Simulation summary

aqueous cleavage of the Si-C bond of Si(OH)3-CH2NH2 (a cluster model of a low-k film, as made or after a plasma) by acid hydrolysis with H3O⁺, 1 M etchant, 3 more waters treated explicitly, associative channel by LC-ωPBE-D3(BJ)/SMD//B3LYP-D4 (remark: this method missed its lab check) => Gibbs free energy of the reactant complex relative to the separated reactants at 25 °C -39.8 kJ mol⁻¹, ΔG‡(TS1) vs. separated reactants (Si–O formation, 25 °C) 0.4 kJ mol⁻¹, relative Gibbs energy of the intermediate adduct (25 °C, separated reactants taken as zero) -1.4 kJ mol⁻¹, relative Gibbs energy of TS2 at 25 °C (Si-C cleavage and 2 H transfers, separated reactants = 0) 127.2 kJ mol⁻¹, Gibbs free energy change from the separated reactants to the product complex at 25 °C -146.1 kJ mol⁻¹
OH⁻-induced splitting of the Si–N bond of the water-solvated silicon nitride cluster Si(OH)3-NH2, 1 M etchant, 3 more waters treated explicitly, associative channel by PBE0-D3(BJ)/SMD//B3LYP-D4 (remark: this method missed its lab check) => Gibbs free energy of the reactant complex relative to the separated reactants at 25 °C -7.4 kJ mol⁻¹, ΔG‡(TS1) vs. separated reactants (Si–O formation, 25 °C) 45.2 kJ mol⁻¹, ΔG of the first intermediate (adduct) vs. separated reactants at 25 °C 21.8 kJ mol⁻¹, ΔG‡(TS2, H transfer) measured from the separated reactants at 25 °C 30.7 kJ mol⁻¹, G_rel of intermediate 2 (adduct, 25 °C, reference: reactants at infinite separation) 6.0 kJ mol⁻¹, Gibbs energy ΔG of transition state 3 (hydrogen transfer step) with respect to infinitely separated reactants at 25 °C 9.2 kJ mol⁻¹